rev-vdW-DF2 run on interstitial nitrogen just below the Al/Ru-terminated (110) surface of RuAl, nitrogen overlayer of 5.3 atoms/nm² (4 per cell), most loosely bound atom at its most stable interstitial site within a depth of 2.15 Å, others left adsorbed finished: ν_min(N) (lowest of 3 modes, fixed host) = 386 cm-1, N vibrational frequency (second highest of three modes, frozen lattice) = 512 cm-1, highest of the three vibrational frequencies of N (host atoms fixed) = 636 cm-1
r2SCAN ΔSCF on r2SCAN+rVV10 geometries run on (0001) surface of β-Si3N4 with NH2 and NH coverages of 6.0 and 6.0 nm⁻², C atom (in a molecule with no bond to the surface; bonded to 3 H and Hf) of intact adsorbed Hf(MeCp)2Me(OMe), at a coverage of 0.67/nm² (remark: its lab check passed, but had no case like this) finished: E_B(C 1s) (adsorbate-free surface E_vac = 0, calibrated to one experimental line) = 287.26 eV
rev-vdW-DF2 run on reaction Ni(EtCp)2* → Ni(EtCp)* + (EtCp)* on Ni(111) (remark: this method missed its lab check; only an estimate, as no saddle converged) finished: forward barrier E_a,fwd, referenced to the adsorbed reactant = 0.51 eV, apparent activation energy relative to the gas-phase reactant = -1.50 eV
PBE0-D3(BJ)/SMD//B3LYP-D4 with no outer waters and a literature proton hydration energy run on aqueous-phase deprotonation [Cu(C3H4N2)2(H2O)4]²⁺ → [Cu(C3H4N2)2(OH)(H2O)2]⁺ + H⁺ + H2O, ligand, in any protonation state: pyrazole (remark: the same calculation in ωB97M-V/SMD missed its lab check; the method's mean absolute error on like measurements is 4.1 log units) finished: −log K_a at 25 °C = 6.2
r2SCAN run on amorphous In-Ga-O with In:Ga = 1:5, In atom (bonded to 6 O; 3.71 Å from the defect) at an O vacancy (charge 0; the missing O was bonded to 3 Ga; nearest metals Ga at 1.4 Å, Ga at 1.6 Å, Ga at 2.8 Å, Ga at 3.2 Å and Ga at 3.4 Å) (remark: not checked against measurements; a learned potential made the glass; with the core hole its sign may differ) finished: In 1s BE shift (initial state only) vs. mean In BE of the defect-free film = -0.43 eV, In 1s BE shift (initial state only, same atom, defective minus pristine) = -0.24 eV
rev-vdW-DF2//r2SCAN+rVV10 run on Ge(100)-(2×1) whose dimer atoms each bear one H, after 3.1 O per nm² have adsorbed, reaction O(g) → O(surface), simulation cell with a 1.28 nm² cross-section parallel to the surface (remark: r2SCAN+rVV10 missed its lab check on metals; a rebuilt layer, which a real surface needn't reach) finished: cumulative average reaction energy up to this coverage, starting from zero = -5.69 eV
LAK on r2SCAN geometries run on amorphous In-Zn-O with In:Zn = 5:1, O atom (neighbours Zn at 2.00 Å (which has 4 O), In at 2.11 Å (5 O), In at 2.19 Å (6 O), In at 2.41 Å (5 O); 3.24 Å from the defect) at an O vacancy (charge 0; the missing O was bonded to 3 In; nearest metals In at 1.7 Å, In at 1.8 Å, In at 2.1 Å, In at 3.5 Å and In at 3.8 Å) (remark: such values missed their lab check; a learned potential made the glass; it may ionize in a larger cell) finished: ¹⁷O quadrupole coupling C_Q (eQV_zz/h) = 1.08 MHz, asymmetry η_Q of the quadrupole coupling tensor = 0.19
LAK ΔSCF on r2SCAN geometries run on non-crystalline In–Ga–Zn oxide with [In]:[Ga]:[Zn] = 2:1:3, Zn atom (neighbours O at 1.92, 1.93, 2.05 and 2.12 Å; nearest metal Ga at 2.78 Å; 3.74 Å from the defect) at an O vacancy (charge +2; the missing O was bonded to 2 Ga and 2 Zn; nearest metals Ga at 1.9 Å, Zn at 2.4 Å, Ga at 2.4 Å, Zn at 2.5 Å and Zn at 3.6 Å) (remark: not checked against measurements; a learned potential made the glass; includes a lasting rearrangement of the glass; without the cell's charged background, about 0.2 eV higher per unit of positive charge) finished: Zn 2p binding energy relative to the average for zinc in the defect-free film = 0.39 eV